DFT results

We ran r2SCAN-D4//ωB97X-D3(BJ) on the gas-phase dissociative ionization e⁻ + CF2=CH → C2HF + F⁺ + 2 e⁻ (parent molecule: 2,2-difluorovinyl radical) (remark: not checked against measurements) and found that its thermochemical threshold E_th(0 K) is 20.60 eV.
We ran r2SCAN+rVV10 on the reaction Ru(chd)(CO)3 → Ru(chd)(CO)2* + CO* (Ru(chd)(CO)3 = tricarbonyl(1,3-cyclohexadiene)ruthenium) at a full inhibitor layer of butanal (bound by butanal → C4H7O* + ½ H2; 3.8 per nm²) on clean ruthenium (0001) surface (1.57 nm² cell) (remark: an unconfirmed saddle) and found that its QTAIM charge of the reacting C atom at the transition state is 0.63 e.
We ran DD-PBE0 on a substitutional nitrogen impurity (N_O) in an amorphous oxide of In and Ga in the atomic ratio 1:1 (at an O site originally bonded to Ga at 1.90 Å, Ga at 1.92 Å, In at 2.24 Å, Fermi level at the conduction band minimum, against ½N2 and ½O2) (remark: a learned potential made the glass; not checked against measurements, and a related check on crystals missed; a single hole may be bound too weakly; one site in one model; may include the glass's own relaxation) and found that its E_f (q = 0) is 4.32 eV.
When the dissociation of adsorbed CHOH into adsorbed COH and H on Rh(111) is calculated with harmonic transition-state theory on RPBE//rev-vdW-DF2, the decadic logarithm of the forward rate coefficient in s⁻¹ at 200 °C is 12.6, the decadic logarithm of the forward rate coefficient in s⁻¹ at 300 °C is 12.6, the decadic logarithm of the forward rate coefficient in s⁻¹ at 400 °C is 12.7 and the log10 of the reverse rate coefficient in s⁻¹ per surface site at 300 °C, for unit coverages of the reacting species is 4.4.